At the transition-state theory on ωB97M-V//r²SCAN+rVV10 level, the reaction O-[C4H12NSi]* + Hf(OiPr)4 → O-Hf(OiPr)3* + [C4H12NSi]OiPr (Hf(OiPr)4 = tetraisopropoxohafnium) at a full inhibitor layer of bis(dimethylamino)dimethylsilane (bound by SiMe2(NMe2)2 + H* → SiC4H12N* + C2H7N; 1.7 per nm²) on amorphous HfO₂ surface with an OH density of 6.7 nm⁻² (cell footprint 1.19 nm², gas pressure set to 10 Pa) (remark: not checked against measurements; crowded by its periodic images; one patch of a glass that a learned potential made; with estimated vibrations) shows a log10[k(250 °C)/s⁻¹] for the adsorbed precursor state reacting of -5.7.
At the rev-vdW-DF2//r²SCAN+rVV10 level, the reaction Ru(EtCp)2 → C14H17Ru* + H* (by C-H scission; Ru(EtCp)2 = bis(ethylcyclopentadienyl)ruthenium) at a full inhibitor layer of octylphosphonic acid (bound by OctPO3H2 → PC8H18O3* + ½ H2; 5.7 per nm²), less one molecule per cell, on bare ruthenium(0001) (1.57 nm² surface unit cell) (remark: not checked against measurements; from a constrained structure, not a true saddle; the reference layer relaxed to a lower form) shows a transition-state energy referenced to the reactants at infinite separation of 3.32 eV, an activation energy E_a referenced to the adsorbed state of 3.93 eV and a transition-state destabilization by the inhibitor (positive if raised), inhibited minus uninhibited surface at their respective best sites of 5.16 eV.
According to transition-state theory on rev-vdW-DF2//r²SCAN+rVV10, the reaction Ru(EtCp)2 → C14H17Ru* + H* (by C-H scission; Ru(EtCp)2 = bis(ethylcyclopentadienyl)ruthenium) at a full inhibitor layer of butyl(dimethylamino)dimethylsilane (bound by SiMe2(nBu)(NMe2) → SiC8H20N* + ½ H2; 1.3 per nm²) on bare copper(111) (cell footprint 1.48 nm², gas pressure set to 10 Pa) (remark: not checked against measurements; an unconfirmed saddle; assumes that the H is carried off; with estimated vibrations) has a log10 of the net rate per site in s⁻¹ at 150 °C, ignoring competing reactions of -12.9, a log10 of the net rate per site in s⁻¹ at 250 °C, ignoring competing reactions of -10.6 and a log10 of the net rate per site in s⁻¹ at 350 °C, ignoring competing reactions of -8.9.
At the transition-state theory on HSE06-D3(BJ)//r²SCAN+rVV10 level, the reaction O-H* + MoO2(acac)2 → O-MoO2(acac)* + Hacac (MoO2(acac)2 = bis(acetylacetonato)dioxomolybdenum) on hydroxylated monoclinic ZrO₂ (-111) surface with a bridging OH density of 4.5 nm⁻² (cell footprint 1.33 nm², gas pressure set to 10 Pa) (remark: r2SCAN+rVV10 missed its lab check on sticking probabilities; includes a rearrangement of the surface; with estimated vibrations) shows a log10 of the net rate per site in s⁻¹ at 150 °C, ignoring competing reactions of 4.0, a log10 of the net rate per site in s⁻¹ at 250 °C, ignoring competing reactions of 4.1, a log10 of the net rate per site in s⁻¹ at 350 °C, ignoring competing reactions of 4.1 and a log10 of the net rate per site in s⁻¹ at 450 °C, ignoring competing reactions of 4.0.
According to r²SCAN+rVV10, the reaction [C2H3O2]* + Ru(tmm)(CO)3 → [C2H3O2]Ru(tmm)(CO)2* + CO (Ru(tmm)(CO)3 = tricarbonyl(trimethylenemethane)ruthenium) at a full inhibitor layer of acetic acid (bound by AcOH → C2H3O2* + ½ H2; 7.2 per nm²), less one molecule per cell, on bare platinum(111) (1.67 nm² surface unit cell) (remark: an unconfirmed saddle) has a q_B(reacting O, TS) from Bader charge analysis of -1.23 e, a q_B(reacting Ru, TS) from Bader charge analysis of 0.90 e and a q_B(reacting C, TS) from Bader charge analysis of 1.16 e.
According to transition-state theory on rev-vdW-DF2//r²SCAN+rVV10, H2 adsorbed on amorphous MoO3 with 4.1 OH per nm² (a model of molybdenum's native oxide), carrying the product of O-H* + Ru(C6H6)(chd) → O-Ru(C6H6)(chd·H)* (cell footprint 1.46 nm², gas pressure set to 10 Pa) (remark: not checked against measurements; one patch of a glass that a learned potential made; the precursor's own reaction is doubtful) has a log10(equilibrium coverage) of the molecularly adsorbed species at 250 °C, as a fraction of sites and with reactions neglected of -8.1.
According to transition-state theory on r²SCAN+rVV10, the reaction MoCl5 → MoCl4* + Cl* at a full inhibitor layer of pinacolborane (bound by HBpin → BC6H12O2* + ½ H2; 2.7 per nm²) on bare tungsten(110) (cell footprint 1.48 nm², gas pressure set to 10 Pa) (remark: not checked against measurements; each molecule is taken to wait as the bound ion; from a constrained structure, not a true saddle; the adsorbed precursor is ionized, so this holds only at about one per cell; the inhibitors move aside, over an unknown barrier; the rate leaves out the wait in a deeper state, so may be far too fast; the top may be a constrained point on the way into the layer; with estimated vibrations) has a log10 of the net rate per site in s⁻¹ at 250 °C, ignoring competing reactions of 1.3, a log10 of the net rate per site in s⁻¹ at 400 °C, ignoring competing reactions of 3.6 and a log10 of the net rate per site in s⁻¹ at 550 °C, ignoring competing reactions of 4.0.
According to transition-state theory on HSE06-D3(BJ)//r²SCAN+rVV10, the reaction N-H* + RuCp2 → N-Ru(C5H5)* + CpH (RuCp2 = bis(cyclopentadienyl)ruthenium) on α-cristobalite SiO2(101) with 4.9 NH2 per nm² (1.63 nm² cell, gas at 10 Pa) (remark: r2SCAN+rVV10 missed its lab check on sticking probabilities; a higher saddle may lie on the way; the slab has a lower form; the surface is metastable, as it has a lower form) has a log10 of the net rate per site in s⁻¹ at 150 °C, ignoring competing reactions of -22.2, a log10 of the net rate per site in s⁻¹ at 250 °C, ignoring competing reactions of -17.9, a log10 of the net rate per site in s⁻¹ at 350 °C, ignoring competing reactions of -15.0 and a log10 of the net rate per site in s⁻¹ at 450 °C, ignoring competing reactions of -12.9.
At the rev-vdW-DF2//r²SCAN+rVV10 level, the reaction Si2Cl6 → Si(SiCl3)Cl2* + Cl* at a full inhibitor layer of butanethiol (bound by BuSH → C4H9S* + ½ H2; 5.6 per nm²), less one molecule per cell, on clean TiN(100) (1.78 nm² surface unit cell) (remark: not checked against measurements; from a constrained structure, not a true saddle; the inhibitors move aside, over an unknown barrier; the reference layer relaxed to a lower form; the top may be a constrained point on the way into the layer) shows a transition-state energy referenced to the reactants at infinite separation of 1.03 eV and a transition-state destabilization by the inhibitor (positive if raised), inhibited minus uninhibited surface at their respective best sites of 3.63 eV.
According to rev-vdW-DF2//r²SCAN+rVV10, MoCl5 adsorbed on a full inhibitor layer of butanethiol (bound by BuSH + NH2* → C4H9S* + NH3; 3.4 per nm²) on NH₂/H-terminated Si(100)-(2×1) (one of each per dimer, all NH₂ on the same side of the dimer row) (1.18 nm² surface unit cell) (remark: not checked against measurements) has a molecular adsorption energy, E(surface + molecule) − E(surface) − E(molecule) of -0.63 eV.
At the transition-state theory on optB88-vdW//r²SCAN+rVV10 level, HfCl4 adsorbed on a full inhibitor layer of (3-aminopropyl)triethoxysilane (bound by APTES → SiC9H22NO3* + H*; 1.7 per nm²) on amorphous Si₃N₄ film surface with NH₂ and NH site densities of 4.3 and 4.3 nm⁻², respectively (cell footprint 1.16 nm², gas pressure set to 10 Pa) (remark: not checked against measurements; one patch of a glass that a learned potential made; the reference layer relaxed to a lower form; the slab has a lower form; with estimated vibrations) shows a log10(equilibrium coverage) of the molecularly adsorbed species at 250 °C, as a fraction of sites and with reactions neglected of 0.0.
At the transition-state theory on r²SCAN+rVV10 (no better than guessing on published processes) level, the initial uptake of MoF6 with no inhibitor on bare Mo(110) versus hydroxylated hexagonal La2O3(0001), with 10.0 OH per nm² (precursor partial pressure 10 Pa) (remark: this method missed its lab check on sticking probabilities; first steps on ideal surfaces, not a film's selectivity; the slab has a lower form; this approach missed its lab check on selectivity; uptake on La2O3 may be too high; uptake on Mo(110) may be too high) shows a log10[uptake rate on Mo(110) / uptake rate on La₂O₃] at 250 °C of 0.0, a log10[uptake rate on Mo(110) / uptake rate on La₂O₃] at 400 °C of 0.0 and a log10[uptake rate on Mo(110) / uptake rate on La₂O₃] at 550 °C of 0.0.
At the HSE06-D3(BJ)//r²SCAN+rVV10 level, tetrakis(dimethylamido)hafnium adsorbed on a full inhibitor layer of butylphosphonic acid (bound by BuPO3H2 + OH* → PC4H10O3* + H2O; 1.4 per nm²), less one molecule per cell, on OH-terminated a-WO₃ (4.1 OH/nm²) as a model for tungsten native oxide (1.46 nm² surface unit cell) (remark: not checked against measurements; one patch of a glass that a learned potential made) shows a molecular adsorption energy, E(surface + molecule) − E(surface) − E(molecule) of -1.47 eV.
At the transition-state theory on r²SCAN+rVV10 level, tetrakis(dimethylamido)hafnium adsorbed on a full inhibitor layer of ethanol (bound by EtOH → C2H5O* + ½ H2; 7.8 per nm²), less one molecule per cell, on bare cubic TaN(100), distorted (1.54 nm² cell) (remark: not checked against measurements; its electronic state is in doubt; the ideal slab's distortion is peculiar to this cell; with estimated vibrations) shows a common logarithm of k_des in s⁻¹ for the molecularly adsorbed species leaving intact at 150 °C of 12.5.
At the HSE06-D3(BJ)//r²SCAN+rVV10 level, MoCl5 adsorbed on a full inhibitor layer of 1,2-ethanedithiol (bound by ethanedithiol + OH* → C2H5S2* + H2O; 2.7 per nm²) on amorphous Al₂O₃ surface with an OH density of 7.2 nm⁻² (1.11 nm² surface unit cell) (remark: not checked against measurements; one patch of a glass that a learned potential made; the reference layer relaxed to a lower form; the slab has a lower form) shows a molecular adsorption energy, E(surface + molecule) − E(surface) − E(molecule) of -1.49 eV.
According to transition-state theory on rev-vdW-DF2//r²SCAN+rVV10, the reaction [C2H5O]* + Ru(tmm)(CO)3 → [C2H5O]Ru(tmm)(CO)2* + CO (Ru(tmm)(CO)3 = tricarbonyl(trimethylenemethane)ruthenium) at a full inhibitor layer of ethanol (bound by EtOH → C2H5O* + ½ H2; 5.9 per nm²), less one molecule per cell, on bare molybdenum(110) (cell footprint 1.54 nm², gas pressure set to 10 Pa) (remark: not checked against measurements; a lower path may exist; from a constrained structure, not a true saddle; the reference layer relaxed to a lower form; the top may be a constrained point on the way into the layer; with estimated vibrations) has a log10 of the net rate per site in s⁻¹ at 150 °C, ignoring competing reactions of -8.7, a log10 of the net rate per site in s⁻¹ at 250 °C, ignoring competing reactions of -7.5 and a log10 of the net rate per site in s⁻¹ at 350 °C, ignoring competing reactions of -6.7.